Q: What does r2SCAN give for ordered Rb₀.₅Li₀.₅Cl (P3₁21) (metal: Li, start: crystal) (remark: the crystal is unstable)?
A: The oxidative stability limit versus lithium is 3.90 V and the voltage window width ΔV (vs. Li) is 3.90 V.